First-principles data

crystal & space group & method & phonon-limited resistivity at 300 K [μΩ cm] \\
\hline
tetragonal Al7 La2 Mg1 & No. 115 & DFT-r2SCAN & 38.6 \\